First-principles data

Q: What does DFT-PBEsol give for orthorhombic intermetallic Ti5Fe in Cmmm (remark: doubtful: two programs disagree under PBEsol)?
A: The D(E) averaged from about 0.2 eV below to about 0.2 eV above EF is 1.202 states/eV per atom.

Task: estimate the DFT (LDA) result for NbIr2Al5 in I4/mmm.
Answer: D(E) averaged from about 0.2 eV below to about 0.2 eV above EF 0.136 states/eV per atom

Task: estimate the PET-OMat-S (machine-learned potential) result for orthorhombic vanadium molybdenum boride VMoB2 in Amm2.
Answer: volume 9.7 Å3/atom

Q: What does HSEsol give for rock-salt ZnO in Fm-3m?
A: The calculated band-gap energy is 2.64 eV.
Experimentally, ZnO (P63mc) has a band gap of 3.2 eV (bulk).